At the SevenNet-0 (machine-learned potential) level, In3Ga3PAs5 (space group P1) shows a bulk modulus of 51 GPa.